First-principles data

According to r2SCAN with the gap of HSE06, with independent particles, Sc$_{2}$Zr$_{2}$O$_{7}$ (Fd-3m) has an extinction coefficient κ of the film at a wavelength of 365 nm of 0.00 and an index of refraction of the film at 365 nm of 2.31.
According to r2SCAN, with independent particles, ThHg$_{2}$ (P6$_{3}$/mmc) has an extinction coefficient κ of the film at a wavelength of 365 nm of 2.48 and an index of refraction of the film at 365 nm of 2.28.
At the r2SCAN+rVV10, with independent particles level, BiFeO (P2/c) shows an extinction coefficient κ of the film at a wavelength of 365 nm of 2.36 and an index of refraction of the film at 365 nm of 1.10.
According to r2SCAN, with independent particles, MnAl$_{2}$Si (P6$_{3}$/mmc) has an extinction coefficient κ of the film at a wavelength of 365 nm of 2.22 and an index of refraction of the film at 365 nm of 4.40.
According to r2SCAN, with independent particles, CaRuO$_{3}$ (Pnma) has an extinction coefficient κ of the film at a wavelength of 365 nm of 1.55 and an index of refraction of the film at 365 nm of 2.35.
At the r2SCAN, with independent particles level, La3Cu4As4O2 (I4/mmm) shows an extinction coefficient κ of the film at a wavelength of 365 nm of 1.99 and an index of refraction of the film at 365 nm of 2.34.
According to r2SCAN+rVV10, with independent particles, Ca$_{3}$Au$_{2}$Bi (Pnma) has an extinction coefficient κ of the film at a wavelength of 365 nm of 2.14 and an index of refraction of the film at 365 nm of 1.98.
At the r2SCAN+rVV10 with the gap of HSE06, with independent particles level, In$_{3}$GaP$_{4}$ (P-43m) shows an extinction coefficient κ of the film at a wavelength of 365 nm of 1.12 and an index of refraction of the film at 365 nm of 3.74.
At the r2SCAN+U with the gap of HSE06, with independent particles level, CrTiTaO6 (P-421m) shows an extinction coefficient κ of the film at a wavelength of 365 nm of 0.04 and an index of refraction of the film at 365 nm of 2.60.
According to r2SCAN, with independent particles, NaCd$_{4}$As$_{3}$ (R-3m) has an extinction coefficient κ of the film at a wavelength of 365 nm of 2.33 and an index of refraction of the film at 365 nm of 3.07.
At the r2SCAN with the gap of HSE06, with independent particles level, CuAlTe2 (I-42d) shows an extinction coefficient κ of the film at a wavelength of 365 nm of 1.00 and an index of refraction of the film at 365 nm of 3.86.
At the r2SCAN+U with the gap of HSE06, with independent particles level, Sr2V3O9 (Cc) shows an extinction coefficient κ of the film at a wavelength of 365 nm of 0.01 and an index of refraction of the film at 365 nm of 2.20.